one-shot HSE06 on r2SCAN+rVV10 orbitals and geometries run on a free-standing (010) film of 8 cation layers cut from polar orthorhombic (Pca21) Hf0.5Zr0.5O2, polar axis c, Hf and Zr in alternate planes, with 2 H2O taken up on each face per 27 Å² cell (remark: not checked against measurements) finished: ΔE vs. bulk m-phase (P21/c) and free H2O at 0 K = 61.2 meV per cation, parent bulk phase energy with the monoclinic (P21/c) bulk set to zero = 66.1 meV per cation
r2SCAN on r2SCAN+rVV10 geometries run on isolated slab with 8 metal-atom layers built from bulk P21/c HfO2 in the (-101) orientation, 35 Å² surface cell, 5 H2O added to each of the top and bottom faces (remark: not checked against measurements) finished: ΔE vs. bulk m-phase (P21/c) and free H2O at 0 K = -229.7 meV per cation
PBEsol on r2SCAN+rVV10 geometries run on unsupported 5-cation-layer ZrO2 (111) slab cleaved from the centrosymmetric orthorhombic Pbcn phase, indexed with a = 5.0 Å, b = 5.6 Å, c = 5.2 Å, coverage of 2 H2O per 48 Å² on each surface (remark: not checked against measurements; the Pbcn crystal isn't quite a minimum; it may have no barrier to the lower form; only metastable) finished: ΔE vs. bulk m-phase (P21/c) and free H2O at 0 K = 206.6 meV per cation